Calculated properties

crystal & symmetry & system & functional & result \\
\hline
Pb2TiSnO6 & Pmm2 & +0.5% uniaxial strain along [100] & DFT-PBE & effective mass of electrons 0.61 m_e \\
GdFe2CoGe2 & P6/mmm & - & PBE+U & volume per atom 15.2 Å³/atom \\